Computed values

Compound  Space group  Case  Theory  Computed gap between the highest occupied and lowest unoccupied levels [eV]
scrutinyite (PbO2)  -  -  DFT-HSE06  0.181
ordered Ta0.25Nb0.75As0.125P0.875  Pm  neutral phosphorus-site vacancy (site 2 of 7), cell size N_atoms = 32  DFT-HSE06  0.000